clean (110) surface of tungsten in comparison with amorphous HfO2 bearing 6.7 OH per square nanometer, initial uptake of tetrakis(dimethylamido)hafnium after the inhibitor iodoethane (100 Pa; a layer with a one-molecule gap in each cell wherever it stays), precursor partial pressure 10 Pa by transition-state theory on rev-vdW-DF2//r²SCAN+rVV10 (no better than guessing on published processes) (remark: this method missed its lab check on sticking probabilities; first steps on ideal surfaces, not a film's selectivity; one patch of a glass that a learned potential made; this approach missed its lab check on selectivity; uptake on HfO2 may be too low; uptake on W(110) may be too high) -> log10(R_W(110)/R_HfO2) for uptake at 150 °C -9.6, log10(R_W(110)/R_HfO2) for uptake at 250 °C -9.8, log10(R_W(110)/R_HfO2) for uptake at 350 °C -9.8